{"compound": "hydroxylated (010) surface of β-Ga2O3 with OH densities of 5.8 nm⁻² (terminal) and 5.8 nm⁻² (bridging)", "system": "N atom (in C9H17N2Zr; bonded to 2 C and Zr, and to Ga of the surface) of the adsorbed product of the step O-H* + ZrCp(NMe2)3 → O-Zr(C5H5)(NMe2)2* + HNMe2, coverage 0.73 per nm²", "method": "r2SCAN+rVV10", "remark": "the product may have lower forms", "min. N-C bond distance [angstrom]": 1.46, "d_max(N–C) [angstrom]": 1.47, "d(N–Zr) [angstrom]": 2.33, "N–Ga bond length to the surface [angstrom]": 2.11, "height along the surface normal, measured from the adsorbate-free slab's topmost heavy atom [angstrom]": 0.4}